HSE06+SOC run on Cs2PbO3 [Cmcm], holes finished: highest power factor over relaxation time (300 K) = 18 ×10¹⁰ W/(m K² s), highest power factor over relaxation time (600 K) = 19 ×10¹⁰ W/(m K² s)
DFT-r2SCAN run on Au4Sc4La5 [I4/m, #87] finished: quadrupole coupling size (Au) = 328 MHz, highest NQR line (Au) = 186 MHz
DFT-r2SCAN run on AuSc2 [Pnma, #62] finished: field gradient Vzz (Au) = 23.8 ×10²¹ V/m², field gradient's asymmetry (Au) = 0.66, quadrupole coupling size (Au) = 315 MHz, highest NQR line (Au) = 169 MHz
r2SCAN+SOC run on Fe2TiZr [P4/mmm, #123] finished: orbital moments (spins along c, Zr) = -0.028 μB, orbital moments (spins along c, Ti) = -0.022 μB, orbital moments (spins along c, Fe) = 0.055 μB, orbital moments (spins along a, Zr) = -0.022 μB, orbital moments (spins along a, Ti) = -0.026 μB, orbital moments (spins along a, Fe) = 0.055 μB
r2SCAN+SOC run on V2MoIr [P4/mmm] finished: orbital moments (spins along c, Mo) = 0.007 μB
r2SCAN with HSE06 band edges run on ZrHfO4 [Cmmm, #65], W-on-Zr substitution, under the most favorable growth conditions for the defect (remark: further charges may be stable) finished: formation energy with Fermi level at valence band top (charge +2) = -5.89 eV, formation energy with Fermi level at valence band top (charge +1) = -2.67 eV, formation energy with Fermi level at valence band top (charge 0) = 1.02 eV, formation energy with Fermi level at valence band top (charge -1) = 5.14 eV
r2SCAN+rVV10 run on Bi3AuBa2 [Pmm2, #25] finished: field gradient Vzz (Au) = 25.3 ×10²¹ V/m², field gradient's asymmetry (Au) = 0.70, quadrupole coupling size (Au) = 335 MHz, highest NQR line (Au) = 181 MHz
r2SCAN with HSE06 band edges run on β-AlF3, F interstitial finished: transition level above valence band (+1/0) = 0.65 eV